Computed values

At the r²SCAN level, Al on Si's site next to a vacancy of N in beta-Si3N4 in P63/m (charge +2, on the N site with 3 Si at 1.73 Å) (remark: such values missed their lab check) shows a mean initial-state N 1s binding energy shift of 2 atoms at 3.8 Å from the defect centre, relative to the pristine crystal of 1.64 eV and an initial-state N 1s core-level binding energy shift relative to the pristine crystal for an atom 4.0 Å from the defect center of 1.90 eV. According to r²SCAN, interstitial N next to interstitial N in wurtzite AlN in P63mc (charge +2) (remark: such values missed their lab check) has a N 1s binding energy shift from the defect-free crystal in the initial-state approximation, for one atom 3.8 Å from the defect centre (lower value of 2 site types at this distance) of 1.18 eV, a N 1s BE(defective) − BE(pristine), initial state only, single atom, higher-valued of 2 kinds of site at 3.8 Å from the defect centre of 1.26 eV and an initial-state N 1s core-level binding energy shift relative to the pristine crystal for an atom 4.6 Å from the defect center of 1.23 eV. According to r²SCAN, Hᵢ–Ge_{Ga} in GaN (defect charge of 0) (remark: such values missed their lab check) has an initial-state N 1s core-level binding energy shift relative to the pristine crystal for an atom 1.9 Å from the defect center of 0.27 eV, a mean initial-state N 1s binding energy shift of 2 atoms at 2.0 Å from the defect centre, relative to the pristine crystal of 0.11 eV, an initial-state N 1s core-level binding energy shift relative to the pristine crystal for an atom 2.8 Å from the defect center of 0.34 eV, a N 1s binding energy shift from the defect-free crystal in the initial-state approximation, for one atom 2.9 Å from the defect centre (lower value of 2 site types at this distance) of -0.21 eV and a mean N 1s BE shift vs. defect-free bulk in the initial-state approximation (2 atoms 2.9 Å from the defect centre, higher-valued of 2 groups at this distance) of -0.07 eV.